Sr2ZrTiO6 in I4/m
functional: DFT-PBEsol
energy of mixing from SrTiO3 and SrZrO3 in the I4/mcm structure: 7.351 meV/atom